r²SCAN+rVV10 gives FeNb2S4 in P-3m1 a B_0 of 73 GPa.
DFT-r2SCAN predicts that Fe4Ge in P-1 has a B_0 of 167 GPa.
DFT-r2SCAN predicts that TaRhIrAl in I-4m2 has a B_0 of 257 GPa.
DFT-r2SCAN gives Ag3AuS2 in R32 a B_0 of 47 GPa.